First-principles data

lautite (CuAsS) in Pnma by DFT-r2SCAN -> Pugh's ductility index (B/G) 2.21, speed of longitudinal sound waves 5.00 km/s, transverse sound velocity 2.66 km/s, vm 2.97 km/s, Debye characteristic temperature 330 K, minimal lattice thermal conductivity (k_min) 0.80 W/m·K